RhPt3Ge2 [Pmc2_1] | r²SCAN | occupation n_4p per Ge atom: 2.7 | Ge 4p-band center vs. EF (occupied states): -5.12 eV
ThAl3 [P6_3/mmc] | r²SCAN | spectral reflectance R(λ) at 450 nm: 64 % | spectral reflectance R(λ) at 550 nm: 66 % | spectral reflectance R(λ) at 633 nm: 65 % | spectral reflectance R(λ) at 650 nm: 65 %
Ti2AuGa [P4/mmm] | r²SCAN | average volume per atom: 16.3 Å³/atom
YScCuGa [F-43m] | r²SCAN | occupation n_4d per Y atom: 2.3 | Y 4d-band center vs. EF (occupied states): -2.25 eV | occupation n_3d per Sc atom: 1.7 | Sc 3d-band center vs. EF (occupied states): -1.79 eV | occupation n_3d per Cu atom: 9.7 | Cu 3d-band center vs. EF (occupied states): -3.12 eV
Sr2Ir7In12 [P-6], 193Ir Mössbauer spectroscopy | r²SCAN | mean IS (vs. metallic Ir): 0.03 mm/s
Rb2Ho2PaSe6 [C2/m] | HSE (remark: 4f levels left out) | calculated VBM–CBM gap: 2.12 eV
(NS2)(AsF6) [C2/m] | r²SCAN+rVV10 | average volume per atom: 15.1 Å³/atom
LiSiBS4 [I-4] | r²SCAN | average electron effective mass: 0.49 m_0
Ni3B [I-4] | r²SCAN | NN Ni–B separation: 2.04 Å
ScRh6SiP3 [P-6] | r²SCAN | occupation n_3p per P atom: 3.4 | P 3p-band center vs. EF (occupied states): -5.20 eV
SmDyNBrCl2 [C2/m] | r²SCAN+rVV10 | average partial charge on samarium by Bader partitioning: 2.00 e | average partial charge on dysprosium by Bader partitioning: 1.98 e | average partial charge on nitrogen by Bader partitioning: -1.77 e | average partial charge on bromine by Bader partitioning: -0.72 e | average partial charge on chlorine by Bader partitioning: -0.75 e
Ta12MoO33 [C2] | r²SCAN | bulk/shear modulus ratio: 2.38 | speed of sound (longitudinal): 6.35 km s⁻¹ | shear sound velocity: 3.30 km s⁻¹ | mean acoustic wave velocity: 3.69 km s⁻¹ | Debye temperature (ΘD): 458 K | minimum lattice thermal conductivity κ_min: 1.3 W/(m·K)
Y6C2Bi3 [I4/mmm] | r²SCAN+rVV10 | absorption cross section per particle volume (C_abs/V) for a small sphere immersed in water, 400 to 700 nm: 10 μm²/μm³ | absorption cross section per particle volume (C_abs/V) for a small sphere immersed in water, 700 to 1350 nm: 5.6 μm²/μm³
Ca2HfTaN4 [P2/m] | r²SCAN | L* (CIELAB colour): 44 | CIE a*: -3 | CIE 1976 b* coordinate: -21 | CIE 1976 a,b chroma: 21
CsCd4P3 [P4/mmm] | r²SCAN+rVV10 | electron DOS mass mde: 0.53 m_0 | effective DOS Nc (T = 300 K): 9.6e+18 cm⁻³ | E_CB2 − E_CB1: 0.13 eV | effective mass of holes: 0.54 m_0 | hole DOS effective mass: 0.62 m_0 | effective density of states in the valence band at 300 K: 1.2e+19 cm⁻³
CsFeF4 [Pmma] | r²SCAN+U | maximum spin moment within an atomic sphere: 4.02 μB | energy change from the most favourable altermagnetic order to the most favourable competing order: -53 meV per magnetic atom
ScTiIn2 [P4/mmm] | r²SCAN | imaginary part of the dielectric constant due to interband transitions at 3 eV: 15 | imaginary part of the dielectric constant due to interband transitions at 5 eV: 13
TiPd4Cu5 [P-1] | r²SCAN | average partial charge on titanium by Bader partitioning: 1.54 e | average partial charge on palladium by Bader partitioning: -0.47 e | average partial charge on copper by Bader partitioning: 0.07 e
Ba2SnTe4 [P2_1/c] | HSE | calculated VBM–CBM gap: 1.38 eV
RhAg2Zn5 [I4/mmm] | r²SCAN | reflectance trough wavelength: 410 nm | reflectance at the dip: 48 %
Cu2GaSnTe4 [I-42m] | r²SCAN+rVV10 (remark: metallic, and in good metals electrons carry most of the heat) | bulk/shear modulus ratio: 4.30 | speed of sound (longitudinal): 3.35 km s⁻¹ | shear sound velocity: 1.41 km s⁻¹ | mean acoustic wave velocity: 1.60 km s⁻¹ | Debye temperature (ΘD): 154 K | minimum lattice thermal conductivity κ_min: 0.36 W/(m·K)
Ce3CdAlS7 [P6_3] | r²SCAN | bulk/shear modulus ratio: 1.75 | speed of sound (longitudinal): 4.19 km s⁻¹ | shear sound velocity: 2.39 km s⁻¹ | mean acoustic wave velocity: 2.66 km s⁻¹ | Debye temperature (ΘD): 278 K | minimum lattice thermal conductivity κ_min: 0.62 W/(m·K)
RaThP2 [R-3m] | r²SCAN+rVV10 shifted to the HSE06 gap | refractive index perpendicular to the c axis at 589 nm: 3.31 | refractive index nc at 589 nm: 3.00
LaPd2InGa2 [P-3m1] | r²SCAN | unscreened Drude plasma energy: 5.09 eV | minimum unscreened ħω_p over polarizations: 3.77 eV | lowest-energy plasmon: 12.66 eV | Q_LSP (−ε′/ε″) at 633 nm: 0.19 | solar absorptance at zero transmittance: 40 % | visible light transmittance of a 10 nm film: 34 %